DFT (PBEsol) run on SnSi3CGe3 [Pm] (remark: doubtful: the cell and its end members may not have kept one structure) finished: ΔH_mix relative to Si4CGe3 (Amm2) and Sn4CGe3 (Amm2) = 18.78 meV atom⁻¹